Calculated properties

adsorbate-free W(110), Cl atom (bonded to Ta, and to W of the surface; one of 2 alike) of intact adsorbed TaCl5, adsorbate coverage of 0.88 per nm² / r²SCAN+rVV10 (remark: partly dissociated, with a bond stretched by over 18%; at best metastable, as a reacted form is lower) / bond distance R(Cl–Ta) 2.37 angstrom / interatomic distance of the Cl-W bond (adsorbate to substrate) 2.57 angstrom / perpendicular height above the outermost heavy atom of the adsorbate-free substrate 2.7 angstrom